DFT results

| formula | space group | system | method | calculated band gap [eV] |
|---|---|---|---|---|
| ordered GaAs0.875Sb0.125 | I-42m | - | M06 | 1.4 |
| Cl6CrCuRb2 | P-3m1 | spins parallel | mBEEF | 0.7 |